Simulation summary

VMoP$_{2}$ (Imm2, orthorhombic) by r²SCAN → volume 13.8 Å³ per atom